r2SCAN+rVV10 gives a randomly mixed alloy of Pb0.938V0.062O in P4/nmm a mean nearest neighbour distances (Pb–O) of 2.32 Å and a mean nearest neighbour distances (V–O) of 1.98 Å.
r2SCAN+rVV10 gives a random alloy of Pt0.5Pd0.5Te2 in P-3m1 a mean nearest neighbour distances (Pt–Te) of 2.70 Å and a mean nearest neighbour distances (Pd–Te) of 2.71 Å.
r2SCAN predicts that a random alloy of Ga0.5In0.5TaO4 in P2/c has a mean nearest neighbour distances (Ga–O) of 2.01 Å and a mean nearest neighbour distances (In–O) of 2.15 Å.
r2SCAN+rVV10 predicts that a randomly mixed alloy of WS1.25Se0.75 in P6_3/mmc has a mean nearest neighbour distances (W–S) of 2.41 Å and a mean nearest neighbour distances (W–Se) of 2.53 Å.
r2SCAN gives a randomly mixed alloy of La2Sn0.5Zr1.5O7 in Fd-3m a mean nearest neighbour distances (Sn–O) of 2.08 Å and a mean nearest neighbour distances (Zr–O) of 2.11 Å.
r2SCAN predicts that a randomly mixed alloy of Bi12Ti0.333Sn0.667O20 in I23 has a mean nearest neighbour distances (Ti–O) of 1.83 Å and a mean nearest neighbour distances (Sn–O) of 1.96 Å.
r2SCAN predicts that a randomly mixed alloy of Al0.633Sc0.367N in P6_3mc has a mean nearest neighbour distances (Al–N) of 1.91 Å and a mean nearest neighbour distances (Sc–N) of 2.08 Å.
r2SCAN predicts that a randomly mixed alloy of NiAl0.233Zn0.767 in Pm-3m has a mean nearest neighbour distances (Ni–Al) of 2.46 Å and a mean nearest neighbour distances (Ni–Zn) of 2.47 Å.